Calculated properties

## baddeleyite-type hafnia, In_{Hf}-Cu_{i} complex, charge -1, spin 1/2, about C1 symmetry, nucleus: Hf with 7 O at 2.04 to 2.28 Å, 4.36 Å from the atom with the most spin
HSE results
remark: this charge is never the stable one
net spin on the atom (in its Voronoi cell): 0.017 electrons
net s spin on the atom (in its PAW sphere): 0.001 electrons
net p spin on the atom (in its PAW sphere): 0.001 electrons
net d spin on the atom (in its PAW sphere): 0.017 electrons